Simulation summary

[hybrid DFT (HSE06)] ordered Hf₀.₅Zr₀.₅O₂ [Pc, monoclinic], lanthanum–aluminum defect pair (La_Hf–Al_Zr), long-range-ordered alloy: spin magnetic moment in the -2 charge state = 0 μB
[DFT (r2SCAN)] Heusler CuAuZn2 [Fm-3m], (111) surface, ending in Cu over Zn: E_vac − EF = 4.38 eV
[DFT (r2SCAN)] MgZn2-type BaMg₂, (0001) slab, Ba-terminated, with 3 Mg beneath: E_vac − EF = 1.92 eV
[r²SCAN with HSE06 band edges] CaIn2O4 [Fd-3m], Ca vacancy: no. of unpaired e⁻ (charge -1) = 1, no. of unpaired e⁻ (charge -2) = 0.00
[DD-RSH-CAM] CsSbF₆ (cesium hexafluoroantimonate) [R3̄, rhombohedral], hydrogen interstitial defect (remark: further charges may be stable): (0/+) level relative to the valence band maximum = 9.30 eV, (0/+) level's depth below the conduction band minimum = 3.12 eV, (-/0) level relative to the valence band maximum = 9.40 eV, (-/0) level's depth below the conduction band minimum = 3.02 eV
[r²SCAN with HSE06 band edges] BaCu₄S₃ [Cmcm, orthorhombic], copper-site promethium, 8f site at (0, 0.09, 0.52), most favorable growth conditions for the defect (remark: further charges may be stable; The perfect crystal gains by a distortion that a defect or a carrier set off in another calculation, so it is probably unstable at 0 K, and these numbers are for the undistorted form): midgap formation energy = 1.91 eV
[DFT (r2SCAN)] La₂N₂Se [C2/c, monoclinic], (101) slab, La-terminated, with N₂Se beneath, from the bulk band edges: VBM depth below vacuum = 2.52 eV
[r²SCAN with HSE06 band edges] Bi₆ZnO₇(PO₄)₂ [C2, monoclinic], bismuth-site erbium, 4c lattice site at (0.03, 0.54, 0.74) in reduced coordinates: PL FWHM (300 K, electron capture, initial charge +1) = 0.69 eV
[DFT (r2SCAN)] ordered Mg₀.₅Hg₀.₅S [P4̄m2, tetragonal], (112) slab, MgHgS₂-terminated, with MgHgS₂ beneath: calculated Eg,surf = 1.52 eV
[DFT (r2SCAN)] Ca₄PtO₆ [R3̄c, rhombohedral], (011̄2) slab, terminated by a half layer of O, with a half layer of PtO and Ca beneath, from the bulk band edges: E_vac − E_CBM = 2.53 eV
[DFT (r2SCAN)] 4H-silicon carbide, titanium–arsenic defect pair (Ti_Si–As_Si): minimum energy found with respect to the nearest pair for charge +1 and defect–defect distance 4.36 Å = -0.03 eV
[DFT (r2SCAN)] Nb₅Bi [Cmmm, orthorhombic], (130) slab, Nb-terminated, with Nb and Nb₂Bi beneath and, on the other side, Nb-terminated, with Nb₂Bi beneath: average surface energy = 1.82 J/m2, average of the principal surface stresses (mean of both faces, tension positive) = 3.0 N/m
[hybrid DFT (HSE06)] N-Nb2O5 [C2/m], O vacancy, site 4i at 0.3 0 0.78 (remark: further charges may be stable; By its imaginary polar vibration the perfect crystal would distort at 0 K, and these numbers are for the undistorted form): ZPL for capture of a valence-band hole (initial charge state +1) = 2.63 eV, structural relaxation energy after a defect of charge +1 captures a hole = 1.13 eV, mean energy of the phonons coupled to hole capture by a centre of charge +1 = 83 meV, lower bound on the Huang–Rhys factor S for hole capture in charge state +1 = 13.6, classical barrier for nonradiative hole capture in charge state +1 = 0.50 eV, peak emission energy Eem for hole capture at charge +1 (if radiative) = 1.50 eV
[DFT (r2SCAN)] ZrRhSn [P6̄2c, hexagonal], Al at infinite dilution (remark: it replaces Sn; with a chemical potential of -0.77 eV for the replaced atom): solution enthalpy referenced to the pure solute element = -1.03 eV
[r²SCAN with HSE06 band edges] Li₄WO₅ [P1̄, triclinic], oxygen-site fluorine, Wyckoff 2i, at 0.28 0.01 0.25 in direct coordinates (remark: further charges may be stable): no. of unpaired e⁻ (charge +1) = 0.00, no. of unpaired e⁻ (charge 0) = 1, no. of unpaired e⁻ (charge -1) = 0.00
[DD-RSH-CAM] LiCuO [I4/mmm, tetragonal], oxygen-site chlorine: (0/+) level relative to the valence band maximum = 1.43 eV, (0/+) level's depth below the conduction band minimum = 1.66 eV, (-/0) level relative to the valence band maximum = 2.54 eV, (-/0) level's depth below the conduction band minimum = 0.55 eV
[r²SCAN+rVV10 with HSE06 band edges] CuAlSnSe4 [I-4], Pr on Cu's site, in the growth that favours it most (remark: further charges may be stable): defect formation energy of the +2 charge state for EF at the valence band edge = 1.29 eV, defect formation energy of the +1 charge state for EF at the valence band edge = 2.22 eV, defect formation energy of the 0 charge state for EF at the valence band edge = 3.02 eV
[DFT (r2SCAN)] Na₂H₄Te₂O₇ [P1̄, triclinic], (001) slab, NaO-terminated, with O beneath: E_surf = 0.43 J/m2
[r²SCAN+rVV10] rock-salt CaTe [Fm-3m], (110) surface, ending in CaTe over CaTe: E_surf = 0.81 J/m2
[hybrid DFT (HSE06)] Ba₂P₂S₆ (barium hexathiohypodiphosphate) [P2₁/c, monoclinic], sulfur-site chlorine, 4e (0.14, 0.21, 0.96) (remark: further charges may be stable): (-/+) level relative to the valence band maximum = 2.11 eV, (-/+) level's depth below the conduction band minimum = 2.19 eV
[hybrid DFT (HSE06)] CaMn(CO₃)₂ [R3̄, rhombohedral], (101̄4) slab, O-terminated, with O and CaMnC₂O₂ beneath, from the bulk band edges: VBM depth below vacuum = 6.65 eV
[r²SCAN with HSE06 band edges] AgCuGeSe₃ [Cc, monoclinic], selenium self-interstitial, in the growth regime where the defect forms most readily (remark: further charges may be stable): defect formation energy of the 0 charge state for EF at the valence band edge = 2.09 eV
[r²SCAN+rVV10] La3Au3Sb4 [I-43d], neutral Sb vacancy, Sb-rich (remark: ends as Au on Sb's site beside a vacancy of Au): formation energy before relaxation = 3.13 eV
[DD-RSH-CAM] In₆MoO₁₂ [R3̄, rhombohedral], indium self-interstitial: (2+/3+) level relative to the valence band maximum = 3.09 eV, (2+/3+) level's depth below the conduction band minimum = 1.42 eV